Simulation summary

With r2SCAN, we obtain for ordered Mg0.75Zn0.25F2 (space group No. 71) a formation energy from the elements of -3.52 eV/atom.
With PBE0@PBE, we obtain for a (110)-oriented film of ordered Mg0.5Zn0.5O (parent-cubic {100} orientation, thickness of about 8 Å, with replacement of the outermost zinc by germanium) an ionization potential of 5.46 eV.
Calculations on the (100) surface of TeO3 (space group Pnma) (7.9 Å film) with PBE yield an ionization potential of 8.89 eV.
With PBEsol, we obtain for rhombohedral BiFeO3 (space group R3c) (remark: not the ground state) a magnetic moment of 0.87 μ_B/atom. Experiment gives BiFeO3 (perovskite) a saturation moment per atom of 0.01 μB (in a saturating field, 5 K, weak ferromagnetism of canted antiferromagnet, epitaxial film, SQUID magnetometry).
Calculations on a sheet of WSSe (space group R3m) (1 layer) with PBE+D3(BJ) yield a cleaving energy of 0.58 J m-2.
With PBEsol, we obtain for FeCrV2 (110) (space group No. 123) (slab thickness = 6.0 Å) (remark: doubtful) a work function of 4.80 eV.
With PBEsol, we obtain for zinc metagermanate (space group No. 12) an average distance between Ge and its 6 nearest neighbours of 1.918 Å.
Calculations on a sheet of 1T-HfSe2 (space group P-3m1) (1 layer) with r²SCAN+rVV10 yield a computed band gap Eg of 0.98 eV. Measurements on bulk HfSe2 (P-3m1) find a band gap of 1.1 eV.
With rev-vdW-DF2, we obtain for PbYPS (110) (space group No. 123) (slab thickness = 5.8 Å) an ionization potential of 3.43 eV.
Calculations on sinoite (disilicon dinitride oxide) with HSE06@PBE yield a computed largest energy gap near the Fermi level of 6.399 eV and a computed energy separation between the highest filled and lowest empty states of 6.399 eV.
Calculations on Cu3Pt (111) (space group No. 221) (slab thickness = 10.8 Å) with optB88-vdW (remark: doubtful: it includes the strain energy of another functional's geometry) yield a surface formation energy of 1.62 J m-2.
Calculations on chalcopyrite cadmium germanium diarsenide (110) (slab thickness = 8.4 Å) with LDA (remark: doubtful: it includes the strain energy of another functional's geometry) yield a surface formation energy of 0.66 J m-2.